## melt-quenched amorphous InGaZnO4 (quench rate 270 K/ps), O atom (bonded to 1 In and 3 Zn; 3.84 Å from the defect) at an O vacancy (charge +2; the missing O was bonded to 1 In, 1 Ga and 1 Zn; nearest metals In at 1.9 Å, Zn at 2.0 Å, Ga at 2.5 Å, Ga at 3.1 Å and Ga at 3.3 Å)
LAK on r2SCAN geometries results
remark: such values missed their lab check; a learned potential made the glass
¹⁷O NMR quadrupolar coupling parameter C_Q: 2.10 MHz